{"formula": "FeRuAl4", "sg": "F222", "case": "neutral V_{Fe} center, in the iron-rich limit", "xc": "r2SCAN", "formation energy [eV]": 2.1}
{"formula": "Rb2CoTe3O12", "sg": "P4_332", "case": "neutral V_{O} center, in the oxygen-rich limit", "xc": "r²SCAN+U", "formation energy [eV]": 1.0}
{"formula": "SnTa2TeO10", "sg": "P1", "case": "neutral V_{O} center, in the oxygen-rich limit", "xc": "r2SCAN", "formation energy [eV]": 1.6}
{"formula": "Li2Ni3FeSc2O8", "sg": "C2", "case": "neutral V_{Ni} center, in the nickel-rich limit", "xc": "r²SCAN+U", "formation energy [eV]": 0.5}
{"formula": "Zr36SiO36", "sg": "Cm", "case": "neutral V_{O} center, in the oxygen-rich limit", "xc": "PBEsol", "formation energy [eV]": 4.0}
{"formula": "Lu2ZnSe4", "sg": "Pnma", "case": "neutral V_{Se} center, in the selenium-rich limit", "xc": "r²SCAN+rVV10", "formation energy [eV]": 4.0}
{"formula": "CrZr31O15N33", "sg": "P1", "case": "neutral N vacancy, N-rich", "xc": "r2SCAN", "formation energy [eV]": 0.3}
{"formula": "K12Hg2BiTe5", "sg": "R-3m", "case": "neutral Te vacancy, Te-rich", "xc": "r²SCAN+rVV10", "formation energy [eV]": 3.9}
{"formula": "K3Sr16Sm5As2S22", "sg": "Immm", "case": "neutral V_{S} center, in the sulfur-rich limit", "xc": "r²SCAN+rVV10", "formation energy [eV]": 5.0}
{"formula": "La3InO6", "sg": "R-3", "case": "neutral V_{O} center, in the oxygen-rich limit", "xc": "r2SCAN", "formation energy [eV]": 5.2}
{"formula": "AlTi3N4", "sg": "Pm-3m", "case": "neutral V_{N} center, in the nitrogen-rich limit", "xc": "r2SCAN", "formation energy [eV]": 2.6}
{"formula": "Mg3Ni5Pt", "sg": "R-3m", "case": "neutral V_{Mg} center, in the magnesium-rich limit", "xc": "r2SCAN", "formation energy [eV]": 2.2}
{"formula": "LiHfRh4Ga2", "sg": "P4/mmm", "case": "neutral V_{Ga} center, in the gallium-rich limit", "xc": "r2SCAN", "formation energy [eV]": 3.9}
{"formula": "Al2Te2O9", "sg": "R-3c", "case": "neutral V_{O} center, in the oxygen-rich limit", "xc": "r2SCAN", "formation energy [eV]": 2.5}
{"formula": "EuZrSi2O7", "sg": "C2", "case": "neutral V_{O} center, in the oxygen-rich limit", "xc": "r2SCAN", "formation energy [eV]": 6.0}
{"formula": "LiMg4AlV4O10", "sg": "C2/m", "case": "neutral V vacancy, V-rich", "xc": "r²SCAN+U", "formation energy [eV]": 0.7}
{"formula": "Mo6CuZn3N2", "sg": "R32", "case": "neutral V_{N} center, in the nitrogen-rich limit", "xc": "r2SCAN", "formation energy [eV]": 1.7}
{"formula": "NbSbO5", "sg": "P21/c", "case": "neutral O vacancy, O-rich", "xc": "PBEsol", "formation energy [eV]": 2.4}
{"formula": "CuAl2SnSiAs5", "sg": "P1", "case": "neutral Cu vacancy, Cu-rich", "xc": "r2SCAN", "formation energy [eV]": 1.0}
{"formula": "MgSnBi2", "sg": "I-42d", "case": "neutral V_{Mg} center, in the magnesium-rich limit", "xc": "r²SCAN+rVV10", "formation energy [eV]": 1.4}
{"formula": "LaVO3", "sg": "Pnma", "case": "neutral O vacancy, O-rich", "xc": "r²SCAN+U", "formation energy [eV]": 6.2}
{"formula": "Nb7VN12", "sg": "Pm", "case": "neutral Vac_{N} center, in the nitrogen-rich limit", "xc": "r2SCAN", "formation energy [eV]": 0.4}
{"formula": "Ba3Ge2Si2Te", "sg": "P2_1/m", "case": "neutral V_{Te} center, in the tellurium-rich limit", "xc": "r²SCAN+rVV10", "formation energy [eV]": 4.1}
{"formula": "LiHf2N3", "sg": "P-3m1", "case": "neutral N vacancy, N-rich", "xc": "PBEsol", "formation energy [eV]": 3.8}
{"formula": "KSr2Ir6Si6", "sg": "Fmmm", "case": "neutral Sr vacancy, Sr-rich", "xc": "r2SCAN", "formation energy [eV]": 3.6}
{"formula": "Ca3LaH9", "sg": "P-3m1", "case": "neutral V_{La} center, in the lanthanum-rich limit", "xc": "r2SCAN", "formation energy [eV]": 5.1}
{"formula": "Na4Ag2FeCl8", "sg": "I4/mmm", "case": "neutral V_{Ag} center, in the silver-rich limit", "xc": "r²SCAN+rVV10", "formation energy [eV]": -0.3}
{"formula": "LiLa6Al3Se14", "sg": "P3", "case": "neutral V_{Se} center, in the selenium-rich limit", "xc": "r2SCAN", "formation energy [eV]": 3.5}
{"formula": "MgBeTe2", "sg": "I-42d", "case": "neutral V_{Be} center, in the beryllium-rich limit", "xc": "r2SCAN", "formation energy [eV]": 2.8}
{"formula": "Hg4Ti6Ta4O25", "sg": "P2", "case": "neutral V_{O} center, in the oxygen-rich limit", "xc": "r²SCAN+U", "formation energy [eV]": 0.4}
{"formula": "Pt4Sc3InO14", "sg": "R-3m", "case": "neutral V_{O} center, in the oxygen-rich limit", "xc": "r2SCAN", "formation energy [eV]": 2.6}
{"formula": "Si2AsH4", "sg": "R-3", "case": "neutral V_{Si} center, in the silicon-rich limit", "xc": "r2SCAN", "formation energy [eV]": 0.2}